Calculations on SnSiGe2 (P3m1) with PBE yield a lowest optical phonon at the zone centre (negative if imaginary) of 50.79 cm⁻¹.
Calculations on MoTiZr2N4 (I-4m2) with PET-OMAD-S (machine-learned potential) yield a lowest optical phonon at the zone centre (negative if imaginary) of -137.7 cm⁻¹.
With PET-OMat-S (machine-learned potential), we obtain for NiPdIr2Ge4 (Pm) a lowest optical phonon at the zone centre (negative if imaginary) of 77.42 cm⁻¹.
Calculations on CrTaN2 (R-3m) with PET-OMat-S (machine-learned potential) yield a lowest optical phonon at the zone centre (negative if imaginary) of -209.8 cm⁻¹.